Computed values

DFT (LDA) predicts that Sb6Se6Te2S (Cm) (remark: doubtful: it includes the strain energy of another functional's geometry) has a mixing energy relative to Sb2Se2Te and Sb2Se2S in the R3m structure of 3.283 meV atom⁻¹.